{"formula": "PdMgSn", "sg": "F-43m, no. 216", "xc": "LDA", "ΔEf [eV/atom]": -0.54}
{"formula": "SrSiNb2O8", "sg": "C2/m, no. 12", "xc": "LDA", "remark": "doubtful: it includes the strain energy of another functional's geometry", "ΔEf [eV/atom]": -3.05}
{"formula": "WTaS3Se", "sg": "P3m1, no. 156", "xc": "HSE06", "remark": "doubtful: it includes the strain energy of another functional's geometry", "ΔEf [eV/atom]": -0.76}
{"formula": "Pd2InAl", "sg": "P4/mmm", "xc": "mBEEF", "ΔEf [eV/atom]": -0.83}